At the r2SCAN+U level, orthorhombic La2TiO5 shows a bulk modulus B_0 of 125 GPa.

According to a search for surface states (r2SCAN+rVV10), orthorhombic In6As2Se5S [Pmm2, orthorhombic] (face: (0 1 0)) has a calculated surface bandgap E_g of 0.67 eV.